Computed values

We ran r²SCAN on Na3ErF6 (sodium erbium fluoride) in R3, no. 146 (remark: 4f moments left out) and found that its magnetic moment is 0.0 μB per atom. When BN in P-6m2, hexagonal is calculated with r²SCAN+D4, the magnetic moment is 0.0 μB per atom. When TaReO6 in R-3 is calculated with r²SCAN+rVV10, the magnetic moment is 0.0 μB per atom. When Pd4As3Se5 in R3 is calculated with r²SCAN, the magnetic moment is 0.0 μB per atom. We ran r²SCAN on SrPdAs in P6<sub>3</sub>/mmc, hexagonal and found that its magnetic moment is 0.0 μB per atom. When Ti3Au2C2 in R-3m is calculated with r²SCAN+rVV10, the magnetic moment is 0.0 μB per atom. We ran GGA-PBE on B1 LuTe and found that its magnetic moment is 0.0 μB per atom. We ran r²SCAN on inverse spinel Mg<sub>2</sub>SnO<sub>4</sub> in Imma, orthorhombic and found that its magnetic moment is 0.0 μB per atom. We ran r²SCAN on rhombohedral EuMo<sub>6</sub>S<sub>8</sub> (remark: the magnetic order is undecided) and found that its magnetic moment is 0.4 μB per atom. When LaZrAs in I4/mmm is calculated with r²SCAN (remark: the magnetic order is undecided), the magnetic moment is 0.0 μB per atom. We ran vdW-DF-cx on BaHF in F-43m and found that its magnetic moment is 0.0 μB per atom. We ran r²SCAN on MgRh<sub>2</sub>Ge in Pnma, orthorhombic and found that its magnetic moment is 0.0 μB per atom. We ran r²SCAN on Ho<sub>2</sub>RuPt in P4/mmm, tetragonal (remark: 4f moments left out) and found that its magnetic moment is 0.0 μB per atom. We ran r²SCAN+U on KCo<sub>3</sub>O<sub>6</sub> in P-31m, trigonal and found that its magnetic moment is 0.0 μB per atom. We ran r²SCAN on RbNaAl2Si2 in P4/nmm and found that its magnetic moment is 0.0 μB per atom. When Ac<sub>2</sub>BiI<sub>2</sub> in R-3m, rhombohedral is calculated with r²SCAN+rVV10, the magnetic moment is 0.0 μB per atom. When CdZnSiS<sub>4</sub> in I-4, tetragonal is calculated with GGA-PBEsol, the magnetic moment is 0.0 μB per atom. When AcPt<sub>2</sub>Pb in Pmma, orthorhombic is calculated with r²SCAN+rVV10, the magnetic moment is 0.0 μB per atom. When K<sub>2</sub>SnO<sub>3</sub> in Pnma, orthorhombic is calculated with r²SCAN, the magnetic moment is 0.0 μB per atom. We ran r²SCAN+rVV10 on Sr2MgMoO6 in I4/m and found that its magnetic moment is 0.0 μB per atom. We ran r²SCAN+rVV10 on LiRhBi in Pnma and found that its magnetic moment is 0.0 μB per atom. We ran r²SCAN+rVV10 on BaW<sub>2</sub>S<sub>7</sub> in C2, monoclinic and found that its magnetic moment is 0.0 μB per atom. We ran r²SCAN+rVV10 on BaNiRuP<sub>2</sub> in P4/nmm, tetragonal and found that its magnetic moment is 0.0 μB per atom. When Ba<sub>5</sub>W<sub>2</sub>O<sub>11</sub> in C2/m, monoclinic is calculated with r²SCAN+rVV10, the magnetic moment is 0.0 μB per atom.